Simulation summary

crystal; symmetry; method; volume per atom [Å3/atom]
VW3S2Se4Te2; P3m1; r2SCAN+D3(BJ); 21
TcPb2O4; I4/mmm; PBEsol; 14